Simulation summary

Q: What does r2SCAN with HSE06 band edges give for interstitial K in InAl3P4 (P-43m) (an ordered alloy) (remark: the carriers may be the host's own; a lower state may be missing; a further charge may be stable)?
A: The single stable charge state of the dopant is 1 e.

Q: What does HISS give for interstitial O in loosely packed, low-density amorphous InGaZnO4 (4.75 g/cm³) (site where it relaxes to a peroxide ion in the 0 charge state, with one O coordinated to In at 2.17 and 2.25 Å and the other to Zn at 2.09 Å and In at 2.16 Å) (remark: a learned potential made the glass; not checked against measurements, and a related check on crystals missed; a single hole may be bound too weakly; one site in one model; includes a lasting rearrangement of the glass)?
A: The (0/−) charge transition level below the CBM is 0.60 eV and the (−/2−) charge transition level above the VBM is 1.49 eV.

Q: What does DFT (r2SCAN) give for In_{Ga}-B_{Ga} in hexagonal GaN (q = 0)?
A: The Bader atomic charge at a single N site (distance to defect centre: 1.1 Å) is -1.73 e, the avg. Bader charge (2 N sites, 2.3 Å from defect center) is -1.71 e, the avg. Bader charge (2 N sites, 2.7 Å from defect center) is -1.60 e, the Bader atomic charge at a single Ga site (distance to defect centre: 2.7 Å) is 1.60 e, the Bader atomic charge at a single N site (distance to defect centre: 3.1 Å) is -1.73 e and the Bader atomic charge at a single Ga site (distance to defect centre: 3.5 Å) is 1.60 e.

Task: estimate the HSE06 ΔSCF on r2SCAN+rVV10 geometries result for a C atom (in C5H10O2; bonded to 4 C) of reacted tBuCOOH (turned into C6H13O2 (with CH3 from the slab, on Si)) on a-SiO2 terminated by OSi(CH3)3 (2.1 nm⁻²) and OH (2.1 nm⁻²) (adsorbed at a surface density of 0.69 × 10¹⁴ per cm²) (remark: its lab check passed, but had no case like this; one small patch, and a learned potential made the glass; the surface is metastable, as it has a lower form; other products may be lower).
Answer: C 1s core ionization energy (relative to the vacuum level of the surface with no adsorbate, calibrated using one experimental peak) 289.74 eV